Within r2SCAN+rVV10, the reaction ZrCl4 → ZrCl3* + Cl* on bare TiN(100) (1.16 nm² cell) is found to have a qB(reacting Zr, TS) from Bader charge analysis of 1.97 e and a qB(reacting Cl, TS) from Bader charge analysis of -0.73 e. Within r2SCAN+rVV10, the reaction Mo(NMe2)4 → Mo(NMe2)3* + NMe2* (with further changes of bonds; Mo(NMe2)4 = tetrakis(dimethylamido)molybdenum) on hydroxylated m-ZrO₂(1̄11) with 4.5 × 10¹⁴ bridging OH/cm² (1.33 nm² cell) (remark: its electronic state is in doubt) is found to have a qB(reacting Zr, TS) from Bader charge analysis of 2.67 e, a qB(reacting O, TS) from Bader charge analysis of -1.30 e, a qB(reacting Mo, TS) from Bader charge analysis of 1.90 e and a qB(reacting N, TS) from Bader charge analysis of -1.20 e. The reaction O-H* + ZrCl4 → O-ZrCl3* + HCl on a-HfO₂ with a surface OH coverage of 6.7 per nm² (1.19 nm² cell) was studied in r2SCAN+rVV10 (remark: one patch of a glass that a learned potential made), where its qB(reacting Zr, TS) from Bader charge analysis equals 2.52 e and its qB(reacting Cl, TS) from Bader charge analysis equals -0.68 e. The ligand transfer F* + SiCl4 → Cl* + SiFCl3, which hands Cl to a top Zr atom (originally bonded to 6 F) on ZrF₄ (β polymorph), (100) surface (1.54 nm² cell) was studied in r2SCAN+rVV10, where its Bader charge of the reacting Zr atom in the activated complex equals 2.85 e, its Bader charge of the reacting F atom in the activated complex equals -0.84 e, its Bader charge of the reacting Si atom in the activated complex equals 3.02 e and its Bader charge of the reacting Cl atom in the activated complex equals -0.68 e.